First-principles data

2H-MoTe2 (P63/mmc) with O on 1% of the Te sites (2.6×10²⁰ cm⁻³), bulk layered crystal, periodic array of neutral dopants, at the undoped r2SCAN+rVV10 lattice, no spin-orbit coupling by LAK on r2SCAN+rVV10 geometries (remark: not checked against measurements) → band velocity relative to the undoped band's (corrected for the array's band folding, conduction band, at the level that one electron per dopant would reach) 0.94, spectral weight kept by the unfolded band (conduction band, at the level that one electron per dopant would reach) 96 %, share of the band on O (conduction band, at the level that one electron per dopant would reach) 0.7 %, share of the band on the replaced atom before doping (conduction band, at the level that one electron per dopant would reach) 0.2 %
product complex of the gas-phase ligand exchange MoO2(acac)2 + BCl3 → MoO2(acac)Cl + BCl2OC(CH3)(CHC(CH3)(O)), singlet; acac: acetylacetonate by PBE0-D3(BJ)//ωB97X-D3(BJ) (remark: not checked against measurements) → enthalpy at 298 K relative to the separated reactants -146.0 kJ/mol